orthorhombic Ag<sub>2</sub>S<sub>3</sub> (space group Fdd2) | hybrid DFT (HSE06) | atomic volume 26 Å³ per atom
trigonal Mg<sub>2</sub>ZnP<sub>2</sub> (space group P3m1) | DFT (r2SCAN) | atomic volume 18 Å³ per atom